Crystal; Case; Functional; Remark; ΔE vs. the mean of the q+1 and q−1 charge states (state q never stable if ΔE > 0) [eV]
underdense amorphous InGaZnO₄ of density 4.75 g/cm³; "O vacancy (charge +1; the missing O was bonded to 2 In, 1 Ga and 1 Zn; nearest metals Ga at 2.1 Å, In at 2.1 Å, Zn at 2.6 Å, In at 2.6 Å and Zn at 3.5 Å)"; HSE; "not checked against measurements; a learned potential made the glass"; 0.25